| Crystal | Space group | Case | Theory | Result |
|---|---|---|---|---|
| AgCd₂GaSe₄ | Fmm2 | - | PET-OMat-S (machine-learned potential) | volume per atom 28 Å³ per atom |
| NiAgCu₂Al₆(11-20) surface | P3m1 | d_slab = 8.3 Å | r²SCAN | average DOS within approximately ±0.2 eV of the Fermi level 0.234 states/eV per atom |